Calculated properties

Sn2PbSi (R3m) by PET-OMAD-S (machine-learned potential) -> volume 32 Å³ per atom
VWSi$_2$C$_4$ (P3m1) by r2SCAN meta-GGA (remark: without LO-TO splitting) -> highest-frequency Γ mode without LO–TO splitting 833 cm^-1
Al$_3$PAsSb (Cm) by DFT-LDA -> theoretical bandgap 0.7 eV
La$_7$In (Fm-3m) by r2SCAN meta-GGA -> volume 34 Å³ per atom
Hg$_3$SSe$_2$ (Cc) by r2SCAN meta-GGA -> a 7.465 Å, cell parameter along the b axis 12.94 Å, cell length c 7.462 Å, mass per unit volume 7.736 g/cm3, mean nearest-neighbour (NN) spacing 2.604 Å, lattice parameter β (conventional cell) 109.4 deg
Ni2CuIn (P4/mmm) by PET-OMAD-S (machine-learned potential) -> second-order elastic constant C$_{44}$ 93.05 GPa, Poisson's ratio (Voigt–Reuss–Hill average) 0.323, longitudinal sound velocity v$_l$ (polycrystalline) 4.997 km s⁻¹, S-wave velocity of the polycrystalline material 2.556 km s⁻¹, θ$_D$ from elastic constants 364.7 K
orthorhombic tungsten monophosphide, ε$_{biax}$ = +4.5% in the (001) plane, all other strains zero by r2SCAN meta-GGA (remark: without LO-TO splitting) -> highest-frequency Γ mode without LO–TO splitting 380 cm^-1
Mg$_2$NiAu (Fm-3m), keeping the Mg$_2$NiCu lattice by DFT-LDA -> density of states within about 0.2 eV of the Fermi energy 0.372 states/eV per atom, average Fermi velocity 8.901 10⁵ m/s, largest local magnetic moment (spin contribution) 0.000 μ_B
CSbO$_3$ (R-3m) by r²SCAN+D3(BJ) -> highest Γ-point phonon frequency of the simulation cell 1506 cm^-1
Zn$_5$S$_4$Se (R3m) by DFT (PBEsol) -> hole effective mass (harmonic mean over directions) 0.377 m_e, VRH shear modulus G 33.36 GPa, Young's modulus E in the Hill approximation 87.24 GPa, second-order elastic constant C$_{11}$ 128.7 GPa, second-order elastic constant C$_{12}$ 53.07 GPa
Cs$_3$AgTe (P6$_3$/m), under uniaxial strain of -1.5% in the [0001] direction by SevenNet-0 (machine-learned potential) (remark: without LO-TO splitting) -> highest-frequency Γ mode without LO–TO splitting 197 cm^-1
MgAsSe$_3$ (R-3) by r²SCAN+D3(BJ) -> highest Γ-point phonon frequency of the simulation cell 308.9 cm^-1
Sc$_2$Co$_3$Ir (R-3m) by SevenNet-l3i5 (machine-learned potential) -> volume 15 Å³ per atom
KZn2BO3Cl2 (R32), +1.5% biaxial strain in the (0001) plane, other dimensions held by PBE0 -> lowest zone-center optical phonon frequency (negative if imaginary) 48.56 cm^-1
TaSi$_4$C$_3$Ge$_2$ (Cm) by DFT (PBEsol) -> E$_f$ 0.2 eV per atom
Ba$_2$Mn$_2$Ni$_2$SbAs$_3$ (C2) by DFT (PBEsol) -> volume 21 Å³ per atom